Computed values

| compound | space group | case | theory | remark | result | observed |
|---|---|---|---|---|---|---|
| trigonal RhRu2Al3 | P-3m1, no. 164 | - | WC | - | density of states within about 0.2 eV of the Fermi level 0.532 states/eV per atom | - |
| orthorhombic Ti3HfSi4 | Pmmm, no. 47 | - | PBE | - | density of states within about 0.2 eV of the Fermi level 0.581 states/eV per atom | - |
| InVO3 | R3c | -3.6% uniaxial strain along [0001] | WC | - | density of states within about 0.2 eV of the Fermi level 0.579 states/eV per atom; spin polarisation near the Fermi level 94.08 %; largest spin moment on one atom 1.574 μB | - |
| Cr3V3C4 | P-3m1 | at 5 GPa | PBEsol | - | density of states within about 0.2 eV of the Fermi level 0.747 states/eV per atom | - |
| orthorhombic TiMnSi2 | Pmn21, no. 31 | - | PW91 | - | density of states within about 0.2 eV of the Fermi level 0.532 states/eV per atom; spin polarisation near the Fermi level 47.41 %; largest spin moment on one atom 0.999 μB | - |
| HfWSi | P3m1 | - | vdW-DF2 | - | density of states within about 0.2 eV of the Fermi level 0.508 states/eV per atom; mean Fermi velocity 3.486 10⁵ m/s; shear modulus (Hill average) 39.72 GPa; Young's modulus (Hill average) 108.7 GPa; elastic constant C11 183.1 GPa; elastic constant C12 93.78 GPa | - |
| monoclinic TaNbCN | Pm, no. 6 | +1.5% [100] uniaxial strain | LAK | - | density of states within about 0.2 eV of the Fermi level 0.474 states/eV per atom | - |
| monoclinic Ag3Cu3Sn2 | Pm, no. 6 | -1% [001] uniaxial strain | PBE | - | density of states within about 0.2 eV of the Fermi level 0.290 states/eV per atom; uniaxial stress, positive in tension -0.819 GPa | - |
| ReSSe | P63mc | at 2 GPa | LDA | - | density of states within about 0.2 eV of the Fermi level 0.700 states/eV per atom | - |
| LiRh3 | Imm2 | -1.6% biaxial strain in the (100) plane | PBE | - | density of states within about 0.2 eV of the Fermi level 0.904 states/eV per atom; mean Fermi velocity 3.986 10⁵ m/s; mean in-plane stress, positive in tension -5.879 GPa | - |
| tetragonal Co2ZrSi2 | I4/mmm, no. 139 | -2% isotropic strain within the (001) plane | PBE | - | density of states within about 0.2 eV of the Fermi level 0.468 states/eV per atom; energy relative to the unstrained cell 12.49 meV/atom; mean in-plane stress, positive in tension -7.557 GPa | - |
| orthorhombic TiPdSi2 | Pmc21, no. 26 | +3% (001) biaxial strain, out-of-plane dimension fixed | PBEsol | doubtful: the average over energy may be far from the value at the Fermi level itself, and can even change the other way | density of states within about 0.2 eV of the Fermi level 0.442 states/eV per atom | - |
| AsNbS4 | P-6m2 | on the lattice of SbNbS4 | optB88-vdW | - | density of states within about 0.2 eV of the Fermi level 0.829 states/eV per atom | - |
| rhombohedral Mn2PBr | R3m, no. 160 | at 2 gigapascals | r²SCAN | not the ground state | density of states within about 0.2 eV of the Fermi level 0.349 states/eV per atom; mean Fermi velocity 3.460 10⁵ m/s; spin polarisation near the Fermi level -26.75 %; largest spin moment on one atom 4.113 μB | - |
| HfNb2CN2 | P3m1 | - | BLYP | - | density of states within about 0.2 eV of the Fermi level 0.491 states/eV per atom | - |
| Ti3MoSi3Ge | Pmm2 | +2.4% biaxial strain in the (100) plane | LDA | - | density of states within about 0.2 eV of the Fermi level 0.644 states/eV per atom | - |
| triclinic In2Ga2N3Sb | P1, no. 1 | - | SCAN | - | density of states within about 0.2 eV of the Fermi level 0.193 states/eV per atom | - |
| monoclinic Co2PdNiGe4 | Pm, no. 6 | keeping the Pt2PdNiGe4 lattice | PBE | - | density of states within about 0.2 eV of the Fermi level 0.443 states/eV per atom | - |
| hcp titanium | - | +1.5% isotropic strain within the (0001) plane | r²SCAN | - | density of states within about 0.2 eV of the Fermi level 0.912 states/eV per atom; mean Fermi velocity 3.172 10⁵ m/s; energy relative to the unstrained cell 5.149 meV/atom; mean in-plane stress, positive in tension 3.101 GPa | - |
| Ta2NbW2C5 | R-3m | at 10 GPa | PBEsol | - | density of states within about 0.2 eV of the Fermi level 0.312 states/eV per atom | - |
| In4S3Te3 | C2/m | +2% biaxial strain in the (100) plane, other dimensions held | rVV10 | - | density of states within about 0.2 eV of the Fermi level 0.206 states/eV per atom; energy relative to the unstrained cell 7.151 meV/atom; mean in-plane stress, positive in tension 1.876 GPa | - |
| hexagonal MoVS4 | P-6m2, no. 187 | - | LDA | - | density of states within about 0.2 eV of the Fermi level 0.513 states/eV per atom; largest spin moment on one atom 0.000 μB; spin polarisation near the Fermi level -20.57 % | - |
| RhFe4 | R-3m | - | PBEsol | doubtful | density of states within about 0.2 eV of the Fermi level 1.219 states/eV per atom; spin polarisation near the Fermi level -11.01 % | - |
| SbO2 | Fm-3m | - | PBEsol | - | density of states within about 0.2 eV of the Fermi level 0.480 states/eV per atom; mean Fermi velocity 3.805 10⁵ m/s; energy relative to the C2/c structure 388.8 meV/atom | - |
| hexagonal Be (beryllium) | P63/mmc, no. 194 | - | r2SCAN+rVV10 | - | density of states within about 0.2 eV of the Fermi level 0.055 states/eV per atom | - |
| FeCoPtPd | Pmmm | - | PBEsol | - | density of states within about 0.2 eV of the Fermi level 0.766 states/eV per atom; mean Fermi velocity 3.736 10⁵ m/s; spin polarisation near the Fermi level -49.41 %; largest spin moment on one atom 2.984 μB | - |
| fcc zirconium | - | - | PW91 | - | density of states within about 0.2 eV of the Fermi level 1.417 states/eV per atom; mean Fermi velocity 5.129 10⁵ m/s; Drude plasma energy (mean over directions) 6.920 eV; resistivity times mean free path, ρλ (mean over directions) 5.683 10⁻¹⁶ Ω m² | - |
| tetragonal LaRh2As2 | P4/nmm, no. 129 | +1.5% isotropic strain within the (001) plane | LAK | - | density of states within about 0.2 eV of the Fermi level 0.691 states/eV per atom | - |
| C15 ScIr2 | Fd-3m, no. 227 | - | PBE | - | density of states within about 0.2 eV of the Fermi level 0.666 states/eV per atom | - |
| HgZn2PSb | P4mm | on the lattice of HgZn2PAs | r2SCAN+rVV10 | doubtful | density of states within about 0.2 eV of the Fermi level 0.328 states/eV per atom | - |
| cubic Mn (manganese) | Fm-3m, no. 225 | - | PBEsol | - | density of states within about 0.2 eV of the Fermi level 1.442 states/eV per atom; mean Fermi velocity 4.149 10⁵ m/s; shear modulus (Hill average) 138.1 GPa; Young's modulus (Hill average) 360.7 GPa; elastic constant C11 424.9 GPa; elastic constant C12 253.4 GPa | Mn (α, I-43m): shear modulus = 79.5 GPa, Young's modulus = 198 GPa (298 K) |
| monoclinic Fe7Co | P2/m, no. 10 | +1.6% (100) biaxial strain, out-of-plane dimension fixed | PBE | - | density of states within about 0.2 eV of the Fermi level 0.744 states/eV per atom; spin polarisation near the Fermi level 19.14 %; largest spin moment on one atom 2.506 μB; energy relative to the unstrained cell 6.751 meV/atom; mean in-plane stress, positive in tension 6.269 GPa | - |